Compound & Space group & Case & Functional & Density of states within about 0.2 eV of the Fermi level [states/eV per atom] & Largest spin moment on one atom [μB] \\
\hline
BaMn2Al2 & I4/mmm, tetragonal & at the lattice parameters of BaMn2Sn2 & HSE12 & 0.518 & 4.787 \\